Calculated properties

Task: estimate the r²SCAN result for trigonal V₇ZrC₄S₄ (P-3m1) (middle pair).
Answer: near-Fermi-level density of states (DOS, window half-width ≈ 0.4 eV) 0.645 states/eV per atom and pair interaction energy E_int (negative values indicate attraction) 0.319 eV

Q: What does r²SCAN give for neutral Cu on the Ca site in tetragonal CuCa₂N₂ (I4/mmm) (25-atom cell, from the pure elements)?
A: The energy of formation is 4.09 eV.

Task: estimate the HSE06 result for a neutral Si vacancy defect (site 3 of 6) in orthorhombic ordered Si₀.₅Sn₀.₅ (Pmm2) (24-atom cell, Si-rich) (remark: doubtful: it includes the strain energy of another functional's geometry).
Answer: energy of formation 1.04 eV

Q: What does HSE06 give for LaFe2PN (Cmcm) (remark: doubtful: it includes the strain energy of another functional's geometry)?
A: The formation energy is -0.22 eV per atom.